First-principles data

Ta(NH)Cl₅ on N-terminated ε-TaN(10-11) / RPBE//rev-vdW-DF2 (remark: the same calculation in rev-vdW-DF2 missed its lab check) / reaction energy to form it from solid tantalum and gaseous HCl, NH₃ and H₂ -5.98 eV
CH₂ on Si-terminated tetragonal MoSi₂(112) / r2SCAN+rVV10//rev-vdW-DF2 (remark: the same calculation in rev-vdW-DF2 missed its lab check) / E_f (vs. CH₄(g), H₂(g)) 0.59 eV
V_O near the interfaces of a HfO₂/SiO₂ bilayer on Si(001), 1.1 Å into the amorphous HfO2 from interface 2, the first interface of SiO2 with HfO2, at a site bonded to 3 Hf, Fermi level at the VBM of Si, against O2 molecules / hybrid DFT (HSE06) (remark: one site in one model; not checked against measurements) / formation energy (q = +1) 5.75 eV / formation energy (q = 0) 6.68 eV
cyclic adsorbate cyclo[C(CH₂)CHCHCHCHCH] on a Mo(110) slab / RPBE//rev-vdW-DF2 (remark: the same calculation in rev-vdW-DF2 missed its lab check) / E_f (vs. CH₄(g), H₂(g)) 6.93 eV